DFT results

r2SCAN+rVV10 run on bare monoclinic-phase HfO₂ (1̄11) substrate, surface Hf atom (bonded to 6 O, and to C of the adsorbate; 0.9 Å below the adsorbate-free surface's top heavy atom) beside intact adsorbed AlMe2Cl, areal coverage of 0.76 per square nanometer finished: shortest Hf-O bond distance = 2.03 Å, longest Hf-O bond distance = 2.26 Å, length of the Hf-C bond to the adsorbed species = 2.81 Å